First-principles data

| formula | system | theory | remark | result |
|---|---|---|---|---|
| methylated amorphous SiO2 as a model for SiOCH, with 2.8 Si–CH3 nm⁻² and 1.4 OH nm⁻² | reaction O-H* + HfCl4 → O-HfCl3* + HCl at a full inhibitor layer of (dimethylamino)trimethylsilane (bound by SiMe3(NMe2) + H* → SiC3H9* + C2H7N; 0.7 per nm²), 1.45 nm² cell, gas at 10 Pa | transition-state theory on rev-vdW-DF2//r²SCAN+rVV10 | not checked against measurements; one patch of a glass that a learned potential made; the slab may have a lower form; with estimated vibrations | log10 of the net rate per site in s⁻¹, ignoring competing reactions (150 °C) -3.0; log10 of the net rate per site in s⁻¹, ignoring competing reactions (250 °C) -2.4; log10 of the net rate per site in s⁻¹, ignoring competing reactions (350 °C) -2.0 |
| NH2/NH-terminated amorphous Si3N4 (4.3 NH2/nm², 4.3 NH/nm²) | reaction C7H5O2* + H* → PhCOOH at a full inhibitor layer of benzoic acid (bound by PhCOOH + NH2* → C7H5O2* + NH3; 4.3 per nm²), 1.16 nm² cell | transition-state theory on optB88-vdW//r²SCAN+rVV10 | r2SCAN+rVV10 missed its lab check on layers' densities and losses; its edge-sharing tetrahedra may be unusually reactive; one patch of a glass that a learned potential made; other bonds change too; the loss may only thin the layer; the saddle may be that of another motion; the slab has a lower form | log10 of the net rate per site in s⁻¹, ignoring competing reactions (150 °C) -22.5; log10 of the net rate per site in s⁻¹, ignoring competing reactions (250 °C) -14.5; log10 of the net rate per site in s⁻¹, ignoring competing reactions (350 °C) -9.1; log10 of the net rate per site in s⁻¹, ignoring competing reactions (450 °C) -5.3 |
| bare (0001) face of ruthenium | reaction Hf(OtBu)4 → C16H35HfO4* + H* (by C-H scission; Hf(OtBu)4 = tetrakis(tert-butoxo)hafnium) at a full inhibitor layer of ethanol (bound by EtOH → C2H5O* + ½ H2; 5.7 per nm²), less one molecule per cell,, 1.57 nm² cell, gas at 10 Pa | transition-state theory on r²SCAN+rVV10 | not checked against measurements; an unconfirmed saddle; assumes that the H is carried off; the inhibitors move aside, over an unknown barrier; with estimated vibrations | log10 of the net rate per site in s⁻¹, ignoring competing reactions (150 °C) -5.0; log10 of the net rate per site in s⁻¹, ignoring competing reactions (250 °C) -5.2; log10 of the net rate per site in s⁻¹, ignoring competing reactions (350 °C) -5.2 |